Computed values

Task: estimate the r2SCAN+D3(BJ) result for a neutral I-on-Ru antisite in RuI3 in P-31m (24-atom cell).
Answer: density of states within about 0.4 eV of the Fermi energy 0.755 states/eV per atom, spin polarisation near the Fermi level -43.88 %, total spin magnetic moment of the cell 3.949 μB and maximum site-projected spin moment 0.673 μB

Q: What does DFT-PBEsol give for a substitutional Sn impurity at the S site in famatinite (Cu3SbS4) (6.25% Sn doping)?
A: The density of states within about 0.4 eV of the Fermi energy is 0.328 states/eV per atom.

Task: estimate the DFT-PBEsol result for a neutral Pd vacancy (next to 2 Au, 8 Pd and 2 Pt) in PtPd6Au in P4/mmm (32-atom cell).
Answer: density of states within about 0.4 eV of the Fermi energy 1.531 states/eV per atom

Q: What does rev-vdW-DF2 give for HfAuAg in I4mm?
A: The density of states within about 0.4 eV of the Fermi energy is 0.485 states/eV per atom.

Q: What does DFT (r2SCAN) give for a neutral C vacancy in Ti2VCN2 in I4/mmm (30-atom simulation cell)?
A: The density of states within about 0.4 eV of the Fermi energy is 0.430 states/eV per atom.

Q: What does DFT-PBEsol give for a neutral Sn vacancy in Ca5Au2Sn in Fmmm (32-atom cell)?
A: The density of states within about 0.4 eV of the Fermi energy is 0.695 states/eV per atom.

Q: What does optPBE-vdW give for LaPdCd in P31m?
A: The density of states within about 0.4 eV of the Fermi energy is 0.726 states/eV per atom.

Q: What does DFT (r2SCAN) give for Fe4Rh4Ni5 in P-1?
A: The density of states within about 0.4 eV of the Fermi energy is 0.680 states/eV per atom, the spin polarisation near the Fermi level is -35.51 % and the maximum site-projected spin moment is 3.252 μB.

Task: estimate the v2-sregTM result for a neutral interstitial H atom in SrY3Zn4 in P4/mmm (32-atom simulation cell).
Answer: density of states within about 0.4 eV of the Fermi energy 0.749 states/eV per atom

Task: estimate the DFT (LDA) result for a substitutional Se impurity at the Te site in LaYBiTe in R3m (1 in every 7 substituted).
Answer: density of states within about 0.4 eV of the Fermi energy 0.406 states/eV per atom

Q: What does DFT (r2SCAN) give for Y2RuNi3P4 in P-4m2?
A: The density of states within about 0.4 eV of the Fermi energy is 0.425 states/eV per atom.

Task: estimate the TM result for MgHf2Zr in P4mm.
Answer: density of states within about 0.4 eV of the Fermi energy 0.925 states/eV per atom

Q: What does r2SCAN+rVV10 give for a neutral Ni-on-Mg antisite in Mg2Ni3In3 in P63/mcm (32-atom cell)?
A: The density of states within about 0.4 eV of the Fermi energy is 0.482 states/eV per atom.

Task: estimate the DFT-PBEsol result for a substitutional Al impurity at the Ga site in La3Ga4Cl in I4/mcm (1 in every 16 substituted).
Answer: density of states within about 0.4 eV of the Fermi energy 0.418 states/eV per atom

Task: estimate the r2SCAN+rVV10 result for a substitutional C impurity at the N site in Ca3WN3 in P63/m (1 in every 12 substituted).
Answer: density of states within about 0.4 eV of the Fermi energy 0.347 states/eV per atom

Q: What does LDA+SOC give for a substitutional Ti impurity at the Sn site in δ-AuSn in P63/mmc (25% Ti doping)?
A: The density of states within about 0.4 eV of the Fermi energy is 0.629 states/eV per atom.

Q: What does DFT (r2SCAN) give for W3MoC2 in P2/m?
A: The density of states within about 0.4 eV of the Fermi energy is 0.494 states/eV per atom.

Task: estimate the DFT (LDA) result for Sc substituting for Ti in TiRuPtAl in P4mm (1 in 8).
Answer: density of states within about 0.4 eV of the Fermi energy 0.533 states/eV per atom

Task: estimate the r2SCAN+SOC result for a neutral Ga-on-N antisite in Sc3GaN in Pm-3m (35-atom simulation cell).
Answer: density of states within about 0.4 eV of the Fermi energy 0.379 states/eV per atom

Task: estimate the optB88-vdW result for a neutral Pd-on-Au antisite in PdAuSnBi in P3m1 (36-atom cell).
Answer: density of states within about 0.4 eV of the Fermi energy 0.466 states/eV per atom

Q: What does TM give for Sr2AgB2S6 in C2/m?
A: The density of states within about 0.4 eV of the Fermi energy is 0.134 states/eV per atom.

Task: estimate the DFT-PBEsol result for Cd substituting for Mg (site 7 of 7) in Mg14ZrAl in Amm2 (7.14% Cd).
Answer: density of states within about 0.4 eV of the Fermi energy 0.468 states/eV per atom

Q: What does DFT-PBEsol give for a neutral Ru vacancy (next to 8 Ru and 4 W) in W2Ru5Ir in I4/mmm (32-atom simulation cell)?
A: The density of states within about 0.4 eV of the Fermi energy is 0.809 states/eV per atom.

Q: What does HSEsol give for a neutral As vacancy (next to 2 Ga and 2 In) in InGa3NAs3 in Pm (32-atom cell)?
A: The density of states within about 0.4 eV of the Fermi energy is 0.099 states/eV per atom.

Task: estimate the DFT (r2SCAN) result for Ag substituting for In in LaNi2In in Pmma (1 in 8).
Answer: density of states within about 0.4 eV of the Fermi energy 0.662 states/eV per atom

Q: What does WC give for a substitutional Sr impurity at the La site (next to 8 Ge and 4 Pt) in La2PtGe3 in Pmm2 (1 in every 8 substituted)?
A: The density of states within about 0.4 eV of the Fermi energy is 0.461 states/eV per atom.

Q: What does DFT (r2SCAN) give for a neutral Pt-on-Mn antisite in MnPt2Ni5 in Pmmm (32-atom cell)?
A: The density of states within about 0.4 eV of the Fermi energy is 0.953 states/eV per atom, the spin polarisation near the Fermi level is -60.36 %, the total spin magnetic moment of the cell is 30.98 μB and the maximum site-projected spin moment is 3.900 μB.

Q: What does DFT (LDA) give for BaV2P2 in I4/mmm?
A: The density of states within about 0.4 eV of the Fermi energy is 0.710 states/eV per atom.

Task: estimate the r2SCAN-L result for a neutral Al vacancy (site 2 of 2) in NbPt12Al3 in P4/mmm (32-atom simulation cell).
Answer: density of states within about 0.4 eV of the Fermi energy 0.594 states/eV per atom

Q: What does DFT (r2SCAN) give for a neutral interstitial B atom in Sc2CrPt9 in P4/mmm (24-atom simulation cell)?
A: The density of states within about 0.4 eV of the Fermi energy is 0.658 states/eV per atom, the spin polarisation near the Fermi level is 32.87 %, the total spin magnetic moment of the cell is 6.239 μB and the maximum site-projected spin moment is 3.461 μB.

Task: estimate the MS-PBEl result for a neutral Sc vacancy (13-fold site) in Sc3Ru2Au in P4/mmm (24-atom simulation cell).
Answer: density of states within about 0.4 eV of the Fermi energy 0.498 states/eV per atom

Task: estimate the rev-vdW-DF2 result for a substitutional Al impurity at the Mo site in a sheet of NbMoS4 (in-plane strain ε_xx = ε_yy = +4%, 16.7% Al).
Answer: density of states within about 0.4 eV of the Fermi energy 0.457 states/eV per atom